First-principles data

La3Co5GeO14 (P1) / DFT-r2SCAN / theoretical E_g sampled on the k-grid (possibly larger than the full-zone gap, set to 0 when less than 0.1 eV): 0.54 eV
YTi2Co3Si3 (Amm2, No. 38) / DFT-PBE / theoretical E_g sampled on the k-grid (possibly larger than the full-zone gap, set to 0 when less than 0.1 eV): 0.00 eV
Gd2RuSn2 (C2/m, No. 12) / PBE+U / theoretical E_g sampled on the k-grid (possibly larger than the full-zone gap, set to 0 when less than 0.1 eV): 0.00 eV
Sr3V4O9 (C2, No. 5) / DFT-r2SCAN / theoretical E_g sampled on the k-grid (possibly larger than the full-zone gap, set to 0 when less than 0.1 eV): 0.43 eV
Eu3Pd4Ge4 (I-43m, No. 217) / PBE+U / theoretical E_g sampled on the k-grid (possibly larger than the full-zone gap, set to 0 when less than 0.1 eV): 0.00 eV
Ba4MnNiO6 (Cc, No. 9) / DFT-r2SCAN / theoretical E_g sampled on the k-grid (possibly larger than the full-zone gap, set to 0 when less than 0.1 eV): 1.27 eV
Cu2Mn2OF6 (Fd-3m, No. 227) / DFT-r2SCAN / theoretical E_g sampled on the k-grid (possibly larger than the full-zone gap, set to 0 when less than 0.1 eV): 0.00 eV
LiCoCrF6 (P-31c, No. 163) / PBE+U / theoretical E_g sampled on the k-grid (possibly larger than the full-zone gap, set to 0 when less than 0.1 eV): 3.53 eV